formula; space group; case; functional; isotropic ¹⁴N hyperfine coupling a [MHz]; axial ¹⁴N hyperfine coupling b (A∥ = a + 2b) [MHz]; quadrupole coupling eQVzz/h of ¹⁴N [MHz]; net spin on the atom (in its Voronoi cell) [electrons]
wurtzite AlN; P63mc; Be on Al's site next to a vacancy of N, charge +1, spin 1/2, about Cs symmetry, nucleus: N with 4 Al at 1.83 to 1.93 Å, 3.13 Å from the atom with the most spin, mean of 2 alike; DD-PBE0 on HSE06 geometries; 5.04; 1.38; 0.40; 0.027
wurtzite GaN; -; Cd replacing Ga paired with Ca replacing Ga, charge -1, spin 1/2, about Cs symmetry, nucleus: N with 3 Ga at 1.90 to 1.91 Å and 1 Cd at 2.16 Å, 3.34 Å from the atom with the most spin, mean of 2 alike; DD-PBE0 on HSE06 geometries; 1.99; 2.36; -0.66; 0.042